Q: What does r2SCAN-D4//ωB97X-D3(BJ) give for the gas-phase dissociative ionization e⁻ + InCl(NH2)2 → InCl(NH2)⁺ + NH2 + 2 e⁻ (remark: not checked against measurements)?
A: The thermochemical threshold at 0 K is 10.27 eV.

Q: What does r²SCAN give for Zr on Si's site in β-Si3N4 (P63/m) (charge 0, atom: Si with 4 N at 1.68 to 1.74 Å, 3.2 Å from the defect)?
A: The Si Bader charge q (ground state) is 3.09 e and the Bader charge difference Δq of Si (defective minus pristine crystal) is 0.01 e.

Task: estimate the r²SCAN result for an O atom (bonded to 2 In and 2 Zn; 3.20 Å from the defect) at interstitial H (charge -1; as a hydroxyl; nearest metals Zn at 2.5 Å, In at 2.6 Å, Zn at 2.6 Å, In at 3.0 Å and Zn at 3.0 Å) in amorphous InGaZnO4 with a low mass density of 4.75 g cm⁻³ (remark: such values missed their lab check; a learned potential made the glass; it may ionize in a larger cell; metals trap two of the electrons, and in HSE06 such forms are almost never as stable as charge +1).
Answer: ¹⁷O quadrupole coupling constant (C_Q) 2.91 MHz and electric field gradient asymmetry parameter 0.45

Task: estimate the ωB97X-D3(BJ) result for gaseous SnMe2(iPr)⁺ (singlet, cation of: isopropyldimethyltin).
Answer: Hirshfeld atomic charge of Sn 0.82 e, net charge on each methyl ligand from Hirshfeld population analysis 0.03 e and Hirshfeld (stockholder) charge of the propan-2-yl group 0.12 e

Task: estimate the r2SCAN+rVV10 result for the etch step (*Si)SiF3 + F2(g) → *SiF + SiF4(g) (F2 breaking the last Si-Si back bond; once the site has reacted with 2 F2) on Si0.5Ge0.5(100)-(2×1), with one F on each dimer atom (at a site where one Si atom starts bonded to F at 1.56, F at 1.59, F at 1.60, Si at 2.34 Å, 1.22 nm² cell) (remark: one random arrangement of the alloy).
Answer: zero-point energy contribution to the adsorption energy prior to reaction 0.02 eV and ΔZPE of reaction (separated reactants → separated products) 0.06 eV

Q: What does r²SCAN give for an O atom (bonded to 4 Zn; 2.53 Å from the defect) at interstitial H (charge -1; as H on metal; nearest metals Ga at 1.6 Å, Zn at 2.0 Å, Zn at 2.1 Å, Zn at 3.2 Å and Zn at 3.3 Å) in non-crystalline In–Ga–Zn oxide with [In]:[Ga]:[Zn] = 1:3:6 (remark: such values missed their lab check; a learned potential made the glass; usually not the lowest form at this charge)?
A: The ¹⁷O quadrupole coupling constant (C_Q) is 1.55 MHz and the electric field gradient asymmetry parameter is 0.04.

Q: What does r2SCAN+rVV10//rev-vdW-DF2 give for the elementary step COH* + * → CO* + H* on Ru(10-15) (remark: not checked against measurements)?
A: The ΔE_r (each adsorbed species calculated separately) is -1.10 eV.

Q: What does optB88-vdW//r2SCAN+rVV10 give for TaCl5 adsorbed on clean Cu(111) (A = 0.88 nm² per cell) (remark: not checked against measurements)?
A: The E_ads of the molecule (negative = bound) is -1.00 eV.

Task: estimate the r2SCAN+rVV10 result for tetragonal P42/nmc HfO2 with Sn substituting 25% of the cations (fully relaxed, single Hf24Sn8O64 SQS) (remark: the tetragonal cell is distorted, and is tetragonal only on average).
Answer: mean Born charge of tin 4.35 e, mean Born charge of hafnium 5.18 e and mean Born charge of oxygen -2.49 e

Q: What does HSE06 give for a vacancy on the Ga sublattice (VGa) in zinc-blende gallium(III) phosphide (F-43m) (charge -2, spin 1/2, about C3v symmetry, nucleus: Ga with 4 P at 2.36 to 2.39 Å, 2.36 Å from the atom with the most spin, mean of 3 alike) (remark: the isotropic part lacks core polarization)?
A: The A_iso(⁶⁹Ga) is -42.2 MHz and the axial hyperfine coupling constant b of ⁶⁹Ga (with A∥ = a + 2b) is 2.72 MHz.

Q: What does ωB97M-V//ωB97X-D3(BJ) give for the gas-phase dissociation Hf(OMe)4(CO)⁺ → Hf(OMe)4⁺ + CO (remark: not checked against measurements)?
A: The energy of dissociation at 0 K is 0.53 eV.

Q: What does HSE06 on r2SCAN geometries give for an In atom (neighbours O at 2.09, 2.10, 2.16, 2.17 and 2.18 Å; nearest metal Zn at 2.94 Å; 3.63 Å from the defect) at interstitial H (charge 0; as H on metal; nearest metals Zn at 1.7 Å, In at 2.5 Å, In at 2.7 Å, Zn at 2.9 Å and In at 3.1 Å) in amorphous In-Ga-Zn oxide (In:Ga:Zn = 4:1:1) (remark: a learned potential made the glass; the structure isn't a minimum in HSE06; this form is never the stable one in HSE06)?
A: The atomic s spin population ρ_s in the PAW sphere is -0.001 electrons, the p-orbital spin population in the atom's PAW sphere is -0.001 electrons and the on-site d spin population (PAW sphere) is 0.000 electrons.

Task: estimate the HSE06-D3(BJ)//r2SCAN+rVV10 result for the reaction NH3(g) + CH3* → NH2* + CH4(g) (exchange with a surface group; the molecule's H atom bonds to the surface group's C atom, and the rest of the molecule stays on the surface) at a surface Ga atom on otherwise hydrogen-covered In0.25Ga0.75N(0001) surface (H on 3 of every 4 surface atoms, including a neighbouring Ga, 1.11 nm² slab cell) (remark: not checked against measurements; one random arrangement of the alloy).
Answer: pre-reaction adsorption energy, negative when bound -1.78 eV, reaction energy from separated reactants to separated products -0.34 eV, reaction energy ΔE, separated reactants → adsorbed products (before desorption) -0.66 eV and ΔE_des of the gaseous product 0.32 eV

Task: estimate the r²SCAN result for interstitial Ga in borosilicate glass at 4 B : 15 Si (average of the lowest-energy sites of the cells) (remark: not checked against measurements; the glass is a bond-switching model; inside a band).
Answer: trap level E_t − E_v (+3/+1) -0.10 eV

Task: estimate the RPBE at r2SCAN's lattice result for a C–vacancy defect pair (CO–VO) in β-gallium(III) oxide (C2/m) (charge state -2, on 4-fold and 3-fold coordinated O sites, C1 symmetry).
Answer: average distance between the defect C atom and 2 neighboring Ga atoms 1.896 Å

Task: estimate the r²SCAN result for interstitial F at the coincidence interface of Si-terminated CoSi2(111) with bcc Ta(110) (preferred site, one solute per 1.22 nm², interface cell of 5:8 surface cells, relative rotation 24.7°, strain applied to Ta 0.5% and -1.5%) (remark: an idealized interface, with no sites tried inside the Ta).
Answer: d_min(F-Ta) at the F solute 2.05 Å, d_min(F-Si) at the F solute 2.82 Å, QTAIM charge of the F solute -0.86 e and Voronoi volume V_V of solute F 12.5 Å3

Q: What does PBEsol on HSE06 geometries give for Al on C's site in C (Fd-3m) (charge +1, spin 1, about C3v symmetry, nucleus: C with 4 C at 1.53 to 1.54 Å, 3.73 Å from the atom with the most spin, mean of 6 alike) (remark: probably depends on the cell's size)?
A: The carbon-13 contact hyperfine coupling is 0.76 MHz, the axial component b of the carbon-13 hyperfine tensor (A∥ = a + 2b) is 0.84 MHz and the Voronoi atomic spin population ρ is 0.011 electrons.

Q: What does HSE06 give for orthorhombic Pca2_1 Hf0.5Zr0.5O2 doped with Si on 3.12% of the cation sites, with uncompensated vacancies on 3.12% of the O sites (σ = 0, Zr16Hf15SiO62 SQS (one configuration), monodomain, direction 1 = longest axis, direction 3 = +P defined from the fluorite structure) (remark: not checked against measurements)?
A: The d33 is -1.0 pm/V, the d31 is -4.2 pm/V, the d32 is -3.1 pm/V, the d15 is -3.4 pm/V, the d24 is 5.9 pm/V and the effective thin-film piezoelectric constant d33,f, clamped in plane, along c is -2.98 pm/V.

Task: estimate the r2SCAN+rVV10 result for the band of the symmetric Si-H stretch of SiH2 bonded to C and Ge (one mode per cell) at the reacting site after the step SiH3CH3(g) → SiH2CH3* + H* (at neighbouring atoms of two dimers in one row (bare Ge and bare Ge)) on clean Si(001)-(2×1) surface (in-plane cell area of 2.4 nm²) (remark: the product may have lower forms).
Answer: harmonic vibrational wavenumber ν̃ 2201 cm-1, anharmonic wavenumber ν̃_anh (Morse approximation) 2124 cm-1 and harmonic vibrational frequency upon H-to-D isotopic substitution 1575 cm-1

Task: estimate the r2SCAN-D4/SMD//B3LYP-D4 result for H2SO4-mediated Si–O bond scission in the SiO2 model cluster Si(OH)2F-OSi(OH)3 in water (explicit solvation by 3 extra waters, 1 molar etchant in preassociated form, associative channel) (remark: this method missed its lab check; in ωB97M-V/SMD it lies below a neighboring minimum, so is no barrier from that side).
Answer: relative Gibbs energy of TS1 (Si-O bond forming and H transfer, 25 °C, separated reactants taken as zero) 31.8 kJ/mol

Q: What does transition-state theory on r2SCAN+rVV10 give for the reaction O-H* + MoCl5 → O-MoCl4* + HCl at a full inhibitor layer of (dimethylamino)trimethylsilane (bound by SiMe3(NMe2) + H* → SiC3H9* + C2H7N; 0.7 per nm²) on methylated amorphous SiO2 (a model of SiOCH), with 2.8 Si-CH3 and 1.4 OH per nm² (1.45 nm² cell, gas at 10 Pa) (remark: not checked against measurements; one patch of a glass that a learned potential made; the slab may have a lower form; with estimated vibrations)?
A: The log10 of the net turnover frequency in s⁻¹ at 250 °C, neglecting competing reactions is -16.0, the log10 of the net turnover frequency in s⁻¹ at 400 °C, neglecting competing reactions is -12.7 and the log10 of the net turnover frequency in s⁻¹ at 550 °C, neglecting competing reactions is -10.5.

Q: What does B2GP-PLYP-D3(BJ)//ωB97X-D3(BJ) give for the gas-phase dissociative ionization e⁻ + SiH2(iPr) → SiH(iPr) + H⁺ + 2 e⁻ (remark: not checked against measurements)?
A: The thermochemical threshold at 0 K is 16.47 eV.

Task: estimate the r2SCAN with HSE06 band edges + a polaron self-interaction correction result for B incorporated on the Al sublattice (BAl) in magnesium aluminum oxide spinel (remark: the host's gap may be too narrow; the carriers probably lie mostly on the host's atoms).
Answer: trap level E_t − E_v (+1/0) 2.06 eV and donor ionization energy (+1/0) 5.12 eV

Task: estimate the RPBE//r2SCAN+rVV10 result for the reaction Zr* + 4 F* + SiH4(g) → Zr vacancy + ZrHF3(g) + SiH3F(g) at a top Zr atom (originally bonded to 6 F) on β-ZrF4 (100) surface (surface area of 1.54 nm² per cell) (remark: r2SCAN+rVV10 missed its lab check on which materials etch).
Answer: ΔE_overall per atom removed 1.78 eV